First-principles data

In$_{2}$H$_{2}$I$_{3}$Br (Fmm2, orthorhombic) | DFT (PBEsol) | calculated smallest direct gap 0.638 eV
NaCuS (P-6m2, hexagonal) | r²SCAN0 | calculated smallest direct gap 2.440 eV
Ag$_{2}$GeTe$_{2}$S (Cmc2$_{1}$, orthorhombic) | HSEsol | calculated smallest direct gap 0.930 eV
PdHgS$_{2}$ (P3m1, trigonal), in the PtHgS$_{2}$ lattice | SCAN+rVV10 | calculated smallest direct gap 0.759 eV